With r2SCAN, we obtain for ZnNi₅ (C2/m, #12) a net magnetization of 0.51 T and a spin polarization of the density of states at the Fermi level of -64 %.